{"formula": "P41212 SiO2(001) on Pnma NdBO3(101)", "xc": "r2SCAN+rVV10", "work of interfacial separation [J m⁻²]": 2.07, "smallest cross-interface atomic separation [Å]": 1.69, "potential step due to the interface dipole [eV]": 4.60}
{"formula": "film of Ru (0001) on Ta-terminated tungsten carbide-type TaN (10−12)", "xc": "r2SCAN+rVV10", "work of separation (WoS) [J m⁻²]": 4.89, "metal–substrate work of adhesion Wa (not exceeding 2σ_metal) [J m⁻²]": 4.89, "wetting angle [°]": 59.4, "interfacial spacing d [Å]": 1.76}
{"formula": "monoclinic Ta₆S (100)/fcc Cu (110), coincidence cell 4", "xc": "r2SCAN+rVV10", "work of interfacial separation [J m⁻²]": 3.42, "smallest cross-interface atomic separation [Å]": 2.33, "Φ(Ta₆S) − Φ(Cu) [eV]": -0.677}
{"formula": "ThCuAs₂ (thorium copper arsenide)", "sg": "#129", "case": "(113) facet", "xc": "r2SCAN", "E_surf [J m⁻²]": 0.99}
{"formula": "hexagonal MoN (10-10)/rhombohedral NaErS₂ (10-14) interface", "xc": "r2SCAN+rVV10 with HSE06 band edges", "remark": "this method failed a lab check: a barrier's change between two metals on one substrate; 4f levels left out", "Schottky barrier height for electrons [eV]": 1.09, "Schottky barrier height for holes [eV]": 2.05}
{"formula": "TiC (100)–1L-HfS₂ interface", "xc": "r2SCAN+rVV10 with HSE06 band edges", "remark": "this method failed a lab check: a barrier's change between two contacts, against spectra", "Schottky barrier height for electrons [eV]": 0.262, "Schottky barrier height for holes [eV]": 1.79}
{"formula": "cubic YH₂ (111)/cubic GaN (110), coincidence cell 2", "xc": "r2SCAN+rVV10", "remark": "this method failed a lab check: work of separation", "work of interfacial separation [J m⁻²]": 2.07}
{"formula": "hexagonal GaS (0001)/orthorhombic BaCl₂ (001)", "xc": "r2SCAN+rVV10", "work of interfacial separation [J m⁻²]": 0.239, "smallest cross-interface atomic separation [Å]": 3.32, "potential step due to the interface dipole [eV]": -0.201}